Simulation summary

Cl_Co at the Σ5 (310)[001] STGB in fluorite-type CoSi2, 1.12 at/nm² of solute by r2SCAN (remark: not checked against measurements; a lower structure may exist) → most-stable-site segregation energy, bulk CoSi2 same-site reference, negative when bound -0.60 eV